Ti3MoGa2 [Cmmm]
functional: r²SCAN
shear modulus: 73 GPa
Young's modulus: 188 GPa

YTl2 [Cmmm]
functional: r²SCAN
shear modulus: 28 GPa
Young's modulus: 73 GPa

BaMg12Au6 [R-3m]
functional: r²SCAN
shear modulus: 19 GPa
Young's modulus: 49 GPa

Mg2GeSiN4 [Pmn21]
functional: r2SCAN+rVV10
shear modulus: 92 GPa
Young's modulus: 234 GPa

LaNdTe3 [Pnma]
functional: r2SCAN+rVV10
shear modulus: 28 GPa
Young's modulus: 72 GPa

FeCo6Ga3 [R3m]
functional: r²SCAN
shear modulus: 95 GPa
Young's modulus: 245 GPa

MgZrN2 [R-3m]
functional: r2SCAN+rVV10
shear modulus: 137 GPa
Young's modulus: 333 GPa

Nb2RuB2 [P4/mnc]
functional: GGA-PBEsol
shear modulus: 159 GPa
Young's modulus: 404 GPa